Computed values

Li2AuGa (space group F-43m) (at 10 GPa) was studied in LDA, where its density of states within about 0.2 eV of the Fermi level equals 0.262 states/eV per atom and its mean Fermi velocity equals 11.22 10⁵ m/s.
Within PBEsol, Pt2Ge (space group P63/mmc, No. 194) (on the lattice of Co2Ge) is found to have a density of states within about 0.2 eV of the Fermi level of 0.405 states/eV per atom.
TiTaSi2 (space group Pmm2) (on the lattice of TiMoSi2) was studied in WC, where its density of states within about 0.2 eV of the Fermi level equals 0.535 states/eV per atom and its mean Fermi velocity equals 4.846 10⁵ m/s.
Rb2CdHfSe4 (space group P-6m2, No. 187) (-0.75% biaxial strain in the (0001) plane) was studied in optB88-vdW (remark: doubtful), where its density of states within about 0.2 eV of the Fermi level equals 0.572 states/eV per atom.
Within PW91, VGeSi (space group Fdd2, No. 43) is found to have a density of states within about 0.2 eV of the Fermi level of 0.604 states/eV per atom.
WTa (space group P21/m, No. 11) was studied in r²SCAN, where its density of states within about 0.2 eV of the Fermi level equals 0.743 states/eV per atom and its mean Fermi velocity equals 5.629 10⁵ m/s.
Within AM05, Rh2ZnGe3 (space group Fmm2) is found to have a density of states within about 0.2 eV of the Fermi level of 0.441 states/eV per atom.
BeCo2O3 (space group Imm2, No. 44) was studied in PBE (remark: not the ground state), where its density of states within about 0.2 eV of the Fermi level equals 0.782 states/eV per atom, its spin polarisation near the Fermi level equals -90.79 % and its largest spin moment on one atom equals 2.513 μB.
Within PBE, CoPtGe2Si2 (space group R-3m, No. 166) is found to have a density of states within about 0.2 eV of the Fermi level of 0.231 states/eV per atom.
Fe3Al (space group P63/mmc, No. 194) (at 12 GPa) was studied in PBEsol (remark: doubtful), where its density of states within about 0.2 eV of the Fermi level equals 0.878 states/eV per atom and its spin polarisation near the Fermi level equals 9.66 %.
Within PBE, ZrN (space group P63/mmc, No. 194) (+2.25% shear strain between [11-20] and [0001]) is found to have a density of states within about 0.2 eV of the Fermi level of 0.274 states/eV per atom, an energy relative to the unstrained cell of 2.083 meV/atom and a shear stress of 2.469 GPa.
Within PBEsol, W2MoCrC4 (space group Pmm2, No. 25) (-1% biaxial strain in the (001) plane) is found to have a density of states within about 0.2 eV of the Fermi level of 0.215 states/eV per atom, an energy relative to the unstrained cell of 5.358 meV/atom and a mean in-plane stress, positive in tension of -8.721 GPa.